DFT results

* DyYCu2O2Se2 (P4mm, No. 99): r2SCAN shifted to the HSE06 gap (remark: 4f levels left out) computed absorption onset relative to the band gap 0.05 eV, photon energy at which the direct absorption coefficient reaches 10 μm⁻¹ 3.48 eV, direct contribution to the absorption coefficient at 589 nm 0.00 per μm, photovoltaic efficiency limit of a 0.5 μm film from direct optical transitions 12.4 %